Simulation summary

pyrochlore gadolinium stannate, neutral gadolinium vacancy defect, Gd-rich by r2SCAN => ΔE$_{f}$ without atomic relaxation 15.84 eV, change in net magnetic moment 6 μB
Ag$_{2}$CaBa$_{2}$ [P4/mbm], neutral silver vacancy defect, Ag-rich by r2SCAN => ΔE$_{f}$ without atomic relaxation 0.77 eV, change in net magnetic moment 0.0 μB
rhombohedral Sb [R-3m], neutral Sb vacancy, Sb-rich by r2SCAN+rVV10 => ΔE$_{f}$ without atomic relaxation 1.66 eV
SrGa4O7 [C2/c], neutral Sr vacancy, Sr-rich by r2SCAN => ΔE$_{f}$ without atomic relaxation 12.06 eV
RbCuO [I4/mmm], neutral O vacancy, O-rich by r2SCAN => ΔE$_{f}$ without atomic relaxation 4.57 eV, change in net magnetic moment 0.0 μB
monoclinic Ta$_{6}$S, neutral sulfur vacancy defect, S-rich by r2SCAN => ΔE$_{f}$ without atomic relaxation 3.95 eV, change in net magnetic moment 0.0 μB
Ta$_{3}$BiO$_{9}$ [P2$_{1}$/m], neutral tantalum vacancy defect, site 4f at 0.47 0.01 0.7, Ta-rich by r2SCAN => ΔE$_{f}$ without atomic relaxation 19.45 eV, change in net magnetic moment 1 μB
ordered CoGa$_{0.5}$Al$_{0.5}$ [P4/mmm], neutral gallium vacancy defect, Ga-rich by r2SCAN (remark: ends as Co on Ga's site beside a vacancy of Co) => ΔE$_{f}$ without atomic relaxation 2.66 eV, change in net magnetic moment 2.1 μB